Computed values

- Mn1 Na1 O4 V1 (space group Pnma, No. 62): r2SCAN+U shear modulus 36.5 GPa, Young's modulus 95.9 GPa, Poisson ratio 0.31, density 3.70 g/cm³, hydrostatic bulk modulus 85.5 GPa, universal anisotropy index 0.54
- In1 Sn4 Te5 (space group Immm, No. 71): r2SCAN+rVV10 shear modulus 23.9 GPa, Young's modulus 61.1 GPa, Poisson ratio 0.28, density 6.52 g/cm³, hydrostatic bulk modulus 46.1 GPa, universal anisotropy index 2.9
- Al3 Mn4 Ti1 (space group P4/mmm, No. 123): DFT-r2SCAN shear modulus 38.3 GPa, Young's modulus 101 GPa, Poisson ratio 0.32, density 5.10 g/cm³, hydrostatic bulk modulus 90.9 GPa, universal anisotropy index 63
- Fe1 Pd8 (space group I4/mmm, No. 139): DFT-r2SCAN shear modulus 64.7 GPa, Young's modulus 174 GPa, Poisson ratio 0.34, density 11.4 g/cm³, hydrostatic bulk modulus 186 GPa, universal anisotropy index 1.1
- Al3 Mg2 Pd1 (space group P6$_{3}$/mmc, No. 194): DFT-r2SCAN shear modulus 52.7 GPa, Young's modulus 133 GPa, Poisson ratio 0.26, density 3.83 g/cm³, hydrostatic bulk modulus 91.7 GPa, universal anisotropy index 0.11
- Mo1 Ni6 Sb1 (space group Pmm2, No. 25): DFT-r2SCAN shear modulus 75.7 GPa, Young's modulus 204 GPa, Poisson ratio 0.35, density 9.85 g/cm³, hydrostatic bulk modulus 219 GPa, universal anisotropy index 0.39
- Cu1 Ga2 Ti2 (space group P4/mbm, No. 127): DFT-r2SCAN shear modulus 85.3 GPa, Young's modulus 210 GPa, Poisson ratio 0.23, density 6.50 g/cm³, hydrostatic bulk modulus 131 GPa, universal anisotropy index 0.42
- Bi1 O3 Sr1 (space group R3, No. 146): DFT-r2SCAN shear modulus 36.3 GPa, Young's modulus 96.6 GPa, Poisson ratio 0.33, density 6.97 g/cm³, hydrostatic bulk modulus 90.3 GPa, universal anisotropy index 0.39
- Ba1 Cu1 Sn1 (space group C2/m, No. 12): DFT-r2SCAN shear modulus 15.2 GPa, Young's modulus 40.2 GPa, Poisson ratio 0.32, density 5.91 g/cm³, hydrostatic bulk modulus 36.0 GPa, universal anisotropy index 2.0
- Al1 Ba2 Sc1 Se5 (space group Cmc2$_{1}$, No. 36): r2SCAN+rVV10 shear modulus 22.7 GPa, Young's modulus 57.9 GPa, Poisson ratio 0.28, density 4.90 g/cm³, hydrostatic bulk modulus 42.3 GPa, universal anisotropy index 0.91
- Cu1 Nb1 Pt6 (space group P4/mmm, No. 123): DFT-r2SCAN shear modulus 90.6 GPa, Young's modulus 243 GPa, Poisson ratio 0.34, density 18.3 g/cm³, hydrostatic bulk modulus 255 GPa, universal anisotropy index 0.33
- Y2MgGa (space group P4/mmm): DFT-r2SCAN shear modulus 33.4 GPa, Young's modulus 83.4 GPa, Poisson ratio 0.25, density 4.53 g/cm³, hydrostatic bulk modulus 55.2 GPa, universal anisotropy index 1.9
- Ni1 Pd1 Zn6 (space group P4/mmm, No. 123): DFT-r2SCAN shear modulus 41.5 GPa, Young's modulus 113 GPa, Poisson ratio 0.36, density 8.75 g/cm³, hydrostatic bulk modulus 133 GPa, universal anisotropy index 3.0
- B2 C1 Rh2 Sm1 (space group I4/mmm, No. 139): DFT-r2SCAN shear modulus 61.1 GPa, Young's modulus 167 GPa, Poisson ratio 0.37, density 8.65 g/cm³, hydrostatic bulk modulus 211 GPa, universal anisotropy index 1.6
- NiRh4Zn2Ge (space group P4/mmm): DFT-r2SCAN shear modulus 91.0 GPa, Young's modulus 239 GPa, Poisson ratio 0.31, density 10.6 g/cm³, hydrostatic bulk modulus 214 GPa, universal anisotropy index 0.30
- Ca2 Ga4 Y1 (space group Immm, No. 71): DFT-r2SCAN shear modulus 38.5 GPa, Young's modulus 92.9 GPa, Poisson ratio 0.21, density 4.47 g/cm³, hydrostatic bulk modulus 51.3 GPa, universal anisotropy index 0.36
- Pd1 Zn1 Zr4 (space group P4/mmm, No. 123): DFT-r2SCAN shear modulus 48.0 GPa, Young's modulus 126 GPa, Poisson ratio 0.32, density 7.37 g/cm³, hydrostatic bulk modulus 114 GPa, universal anisotropy index 1.3
- Ta5W4Al (space group P4/mmm): DFT-r2SCAN shear modulus 84.0 GPa, Young's modulus 225 GPa, Poisson ratio 0.34, density 16.5 g/cm³, hydrostatic bulk modulus 233 GPa, universal anisotropy index 0.07
- Sc1 Si1 Zr1 (space group P-62m, No. 189): DFT-r2SCAN shear modulus 67.1 GPa, Young's modulus 167 GPa, Poisson ratio 0.25, density 4.62 g/cm³, hydrostatic bulk modulus 109 GPa, universal anisotropy index 0.27
- Ca1 Mg1 S2 (space group P4/mmm, No. 123): DFT-r2SCAN shear modulus 47.6 GPa, Young's modulus 116 GPa, Poisson ratio 0.22, density 2.59 g/cm³, hydrostatic bulk modulus 68.3 GPa, universal anisotropy index 0.08
- Y8CP3Te4 (space group R-3m): r2SCAN+rVV10 shear modulus 54.5 GPa, Young's modulus 134 GPa, Poisson ratio 0.23, density 5.54 g/cm³, hydrostatic bulk modulus 81.6 GPa, universal anisotropy index 0.50
- V4CN (space group C2/m): DFT-r2SCAN shear modulus 134 GPa, Young's modulus 340 GPa, Poisson ratio 0.27, density 6.01 g/cm³, hydrostatic bulk modulus 246 GPa, universal anisotropy index 0.91
- B10 Fe1 La2 (space group Pbam, No. 55): DFT-r2SCAN shear modulus 160 GPa, Young's modulus 371 GPa, Poisson ratio 0.16, density 5.37 g/cm³, hydrostatic bulk modulus 183 GPa, universal anisotropy index 0.21
- Sc2SbO2 (space group I4/mmm): DFT-r2SCAN shear modulus 35.4 GPa, Young's modulus 94.2 GPa, Poisson ratio 0.33, density 4.89 g/cm³, hydrostatic bulk modulus 90.0 GPa, universal anisotropy index 2.7
- Co1 Ir1 Sc2 (space group P4/mmm, No. 123): DFT-r2SCAN shear modulus 75.2 GPa, Young's modulus 191 GPa, Poisson ratio 0.27, density 8.77 g/cm³, hydrostatic bulk modulus 140 GPa, universal anisotropy index 0.02
- CHKN2 (space group P212121): r2SCAN+rVV10 shear modulus 5.8 GPa, Young's modulus 16.2 GPa, Poisson ratio 0.40, density 1.91 g/cm³, hydrostatic bulk modulus 28.1 GPa, universal anisotropy index 4.5
- C$_{36}$H$_{34}$N$_{2}$NiO$_{6}$ (space group P-1, No. 2): r2SCAN+rVV10 shear modulus 7.4 GPa, Young's modulus 19.0 GPa, Poisson ratio 0.29, density 1.45 g/cm³, hydrostatic bulk modulus 13.0 GPa, universal anisotropy index 5.0
- C2 Mn2 Sc1 (space group Fddd, No. 70): DFT-r2SCAN shear modulus 80.9 GPa, Young's modulus 215 GPa, Poisson ratio 0.33, density 5.52 g/cm³, hydrostatic bulk modulus 204 GPa, universal anisotropy index 0.67
- As1 Ba2 Bi1 Ca2 O1 (space group I4mm, No. 107): r2SCAN+rVV10 shear modulus 30.0 GPa, Young's modulus 73.9 GPa, Poisson ratio 0.23, density 5.39 g/cm³, hydrostatic bulk modulus 45.4 GPa, universal anisotropy index 0.60
- Ca1 Ni2 Si2 (space group I4/mmm, No. 139): DFT-r2SCAN shear modulus 62.7 GPa, Young's modulus 159 GPa, Poisson ratio 0.27, density 4.69 g/cm³, hydrostatic bulk modulus 114 GPa, universal anisotropy index 0.24
- Ir1 Pt1 Ta1 V1 (space group Pmmm, No. 47): DFT-r2SCAN shear modulus 137 GPa, Young's modulus 350 GPa, Poisson ratio 0.28, density 17.1 g/cm³, hydrostatic bulk modulus 259 GPa, universal anisotropy index 0.79
- C$_{6}$H$_{18}$B$_{3}$Cl$_{6}$N$_{3}$Si$_{3}$ (space group R3c, No. 161): r2SCAN+rVV10 shear modulus 5.5 GPa, Young's modulus 14.0 GPa, Poisson ratio 0.28, density 1.56 g/cm³, hydrostatic bulk modulus 10.3 GPa, universal anisotropy index 0.21